DFT results

Ag2Sn (C2/m) by r2SCAN → unscreened Drude ħω_p 6.94 eV, minimum Drude plasma frequency over polarization directions 6.24 eV, energy of the lowest plasmon mode 9.85 eV, −ε1/ε2 at 633 nm 1.1, opaque-surface solar absorptance α_sol 22 %, luminous transmittance of a 10 nm thick film 23 %